compound & symmetry & case & theory & remark & result \\
\hline
Mo₂Re₂S₅TeSe₂ & Pm, No. 6 & +1.5% uniaxial strain parallel to [100] & rMGGAC & - & calculated Eg 0.00 eV \\
Sc4In3N7 & I4/mmm & I4/mmm order with 38% unlike pairs & TPSS & doubtful: it includes the strain energy of another functional's geometry & formation energy -1.03 eV per atom \\
Hf2ZrVMn2Si4 & Cm & - & PBEsol & - & mean atomic volume 15.0 Å3/atom \\
NiCuAl & Imma, No. 74 & - & rVV10 & - & electronic DOS in a window of about ±0.2 eV centered on the Fermi energy 0.520 states/eV per atom \\
Cr₄Mo₃ & C2/m, No. 12 & - & r2SCAN & - & shortest Mo nearest-neighbour distance 2.561 Å; maximum first-shell Mo–neighbour separation r_max 3.002 Å \\
Li₂SrGeSe₄ & I4̄2m, No. 121 & - & CHGNet 0.3.0 (machine-learned potential) & - & mean atomic volume 24.4 Å3/atom \\
MgScNO & Pbcm, No. 57 & under 6 GPa pressure & r2SCAN & - & mean atomic volume 11.9 Å3/atom \\
NbCu₂ & P6/mmm, No. 191 & - & HSE06 & - & calculated Eg 0.00 eV \\
Fe2Mn3Pt & P-3m1 & -2.4% biaxial strain in the (0001) plane & revTPSS & - & electronic DOS in a window of about ±0.2 eV centered on the Fermi energy 0.686 states/eV per atom; spin polarisation near the Fermi level 76.55 %; highest spin magnetic moment among all atomic sites 2.755 μ_B \\
Na₄Si₃Ge & Pmm2, No. 25 & (010) biaxial strain, ε = +0.5% & r²SCAN-L & - & electronic DOS in a window of about ±0.2 eV centered on the Fermi energy 0.276 states/eV per atom \\
TlSnBi & I4mm, No. 107 & - & HSE06 & - & calculated Eg 0.00 eV \\
La₄As₂SSe₂ & C2/m, No. 12 & +1% uniaxial strain parallel to [010] & PBEsol & - & mean atomic volume 27.3 Å3/atom \\